Mg1 O1, N–Ga complex (N(O)–Ga(Mg)), charge -1, spin 1/2, about C4v symmetry, nucleus: Ga with 1 N at 1.90 Å and 4 O at 2.22 Å, part of the defect and with the most spin by DFT-HSE06 (remark: this charge is never the stable one; the isotropic part lacks core polarization) => ⁶⁹Ga principal hyperfine coupling constant (smallest in magnitude) 6164 MHz, middle principal value of A(⁶⁹Ga) by magnitude 6164 MHz, principal value of A(⁶⁹Ga) with the greatest magnitude 6311 MHz